DFT results

## Hf3Nb6Al5Hg [Cmmm], close pair
HSE06 results
density of states N(E) averaged over approximately E$_F$ ± 0.4 eV: 0.557 states/eV per atom

## La$_3$IrPt$_2$ [C2/m, monoclinic]
GAM results
density of states N(E) averaged over approximately E$_F$ ± 0.4 eV: 0.688 states/eV per atom

## YPdAuIn [F-43m, cubic], neutral Pd vacancy, 32-atom supercell
r2SCAN results
density of states N(E) averaged over approximately E$_F$ ± 0.4 eV: 0.482 states/eV per atom

## CuAl$_3$ [P-3m1, trigonal], substitutional In on the Al site (site 5 of 7), 2.08% In doping
PBEsol results
density of states N(E) averaged over approximately E$_F$ ± 0.4 eV: 0.373 states/eV per atom

## Nb2MoAl9 [C2/m]
PBEsol results
remark: doubtful: a reported test of magnetic order or of stability may not show what is said of it
density of states N(E) averaged over approximately E$_F$ ± 0.4 eV: 0.274 states/eV per atom
largest single-site spin moment (m$_{max}$): 0.305 Bohr magnetons

## Sc$_4$CuC$_2$Sb [P-6m2, hexagonal], substitutional Ga on the Sb site, 1 of 4 replaced
r2SCAN results
density of states N(E) averaged over approximately E$_F$ ± 0.4 eV: 0.466 states/eV per atom

## Sc3InO [Pm-3m], neutral In vacancy, 35-atom cell
HSE06 results
density of states N(E) averaged over approximately E$_F$ ± 0.4 eV: 0.534 states/eV per atom

## Y$_2$PdCuAl$_4$ [Amm2, orthorhombic], substitutional Ga on the Al site (12-fold site), 1 of 16 replaced
r2SCAN results
density of states N(E) averaged over approximately E$_F$ ± 0.4 eV: 0.305 states/eV per atom

## Mg$_2$Si [Pnma, orthorhombic], substitutional Sn on the Mg site (12-fold site), 1 of 16 replaced
r2SCAN results
density of states N(E) averaged over approximately E$_F$ ± 0.4 eV: 0.197 states/eV per atom

## Sr$_3$Pd$_6$Bi$_2$Sb [P-3m1, trigonal]
r2SCAN results
density of states N(E) averaged over approximately E$_F$ ± 0.4 eV: 0.319 states/eV per atom

## La2Ni2Ga [C2/c], Zn substituting for Ga, 1 in 6
PBEsol results
density of states N(E) averaged over approximately E$_F$ ± 0.4 eV: 0.749 states/eV per atom

## Hf2TlC [P63/mmc], N substituting for C, 1 in 8
PBEsol results
density of states N(E) averaged over approximately E$_F$ ± 0.4 eV: 0.266 states/eV per atom